Calculated properties

According to r2SCAN+rVV10, Ca2BeP2 [Pnma] has a calculated band gap of 0.48 eV.